formula & system & theory & remark & ¹⁷O quadrupolar coupling constant C_Q [MHz] \\
\hline
amorphous InZnO_x (In/Zn = 5/1) & O atom (bonded to 4 In; 3.02 Å from the defect) at interstitial H (charge -1; as H on metal; nearest metals In at 2.0 Å, In at 2.0 Å, In at 2.7 Å, In at 3.1 Å and In at 3.2 Å) & HSE06 on r²SCAN geometries & such values missed their lab check; a learned potential made the glass; usually not the lowest form at this charge; includes a lasting rearrangement of the glass & 2.00 \\
a-Ga₂O₃ & O atom (bonded to 3 Ga; 2.89 Å from the defect) at interstitial H (charge -1; as H on metal; nearest metals Ga at 1.6 Å, Ga at 2.8 Å, Ga at 2.9 Å, Ga at 3.0 Å and Ga at 3.2 Å) & LAK on r²SCAN geometries & such values missed their lab check; a learned potential made the glass; usually not the lowest form at this charge & 4.46 \\